Simulation summary

gas-phase reaction MoO2 → MoO + O / ωB97M-V//PBE0-D3(BJ) (remark: not checked against measurements) / bond dissociation enthalpy at 298 K: 614.0 kJ/mol / Gibbs energy of reaction at 298 K and 1 bar: 576 kJ/mol / Gibbs energy of reaction at 500 K and 1 bar: 550 kJ/mol / Gibbs energy of reaction at 700 K and 1 bar: 523 kJ/mol
gas-phase reaction In(hfac)3 → In(hfac)2 + hfac, hfac: hexafluoroacetylacetonato / r2SCAN-D4//PBE0-D3(BJ) (remark: not checked against measurements) / bond dissociation enthalpy at 298 K: 380.1 kJ/mol
gas-phase reaction Cu(hfac)(NH3) → Cu(hfac) + NH3, hfac: hexafluoroacetylacetonato / ωB97M-V//PBE0-D3(BJ) (remark: this method missed its lab check) / bond dissociation enthalpy at 298 K: 132.7 kJ/mol / Gibbs energy of reaction at 298 K and 1 bar: 94 kJ/mol / Gibbs energy of reaction at 500 K and 1 bar: 66 kJ/mol / Gibbs energy of reaction at 700 K and 1 bar: 38 kJ/mol
the gas-phase reaction ZnCl(NH2) → ZnCl + NH2 / ωB97M(2)//PBE0-D3(BJ) (remark: not checked against measurements) / bond dissociation enthalpy at 298 K: 349.9 kJ/mol
gas-phase reaction SiF2(OH)2 → SiF2(OH) + OH / ωB97M(2)//PBE0-D3(BJ) (remark: not checked against measurements) / bond dissociation enthalpy at 298 K: 577.5 kJ/mol
gas-phase reaction HfH(OMe)3 → Hf(OMe)3 + H / PBE0-D3(BJ) (remark: not checked against measurements) / bond dissociation enthalpy at 298 K: 319.9 kJ/mol / reaction entropy at 298 K and 1 bar: 148 J/(mol K)
gas-phase reaction RuBr3 → RuBr2 + Br / ωB97M(2)//PBE0-D3(BJ) (remark: not checked against measurements; spin-orbit coupling is treated only roughly) / bond dissociation enthalpy at 298 K: 202.5 kJ/mol
gas-phase reaction Hf(NEt2)4 → Hf(NEt2)3 + NEt2 / PBE0-D3(BJ) (remark: not checked against measurements) / bond dissociation enthalpy at 298 K: 375.1 kJ/mol / reaction entropy at 298 K and 1 bar: 212 J/(mol K)
gas-phase reaction TaCl4(SMe) → TaCl4 + SMe / PBE0-D3(BJ) (remark: not checked against measurements) / bond dissociation enthalpy at 298 K: 262.5 kJ/mol / reaction entropy at 298 K and 1 bar: 174 J/(mol K)
gas-phase reaction Ca(OMe)2 → Ca(OMe) + OMe / PBE0-D3(BJ) (remark: not checked against measurements) / bond dissociation enthalpy at 298 K: 372.8 kJ/mol / reaction entropy at 298 K and 1 bar: 141 J/(mol K)
the gas-phase reaction SCl2 → SCl + Cl / CCSD(T)//PBE0-D3(BJ) (remark: not checked against measurements) / bond dissociation enthalpy at 298 K: 244.3 kJ/mol
the gas-phase reaction ZrCl3Br → ZrCl3 + Br / ωB97M(2)//PBE0-D3(BJ) (remark: not checked against measurements) / bond dissociation enthalpy at 298 K: 407.8 kJ/mol
gas-phase reaction AlH2(SiH3) → AlH2 + SiH3 / PBE0-D3(BJ) (remark: not checked against measurements) / bond dissociation enthalpy at 298 K: 281.4 kJ/mol / reaction entropy at 298 K and 1 bar: 128 J/(mol K)
gas-phase reaction GaMe2(NiPr2) → GaMe2 + NiPr2 / ωB97M(2)//PBE0-D3(BJ) (remark: not checked against measurements) / bond dissociation enthalpy at 298 K: 336.2 kJ/mol
gas-phase reaction FeCl3 → FeCl2 + Cl / CCSD(T)//PBE0-D3(BJ) (remark: a large T1 diagnostic) / bond dissociation enthalpy at 298 K: 239.4 kJ/mol
gas-phase reaction TaF4(OtBu) → TaF3(OtBu) + F / r2SCAN-D4//PBE0-D3(BJ) / bond dissociation enthalpy at 298 K: 591.2 kJ/mol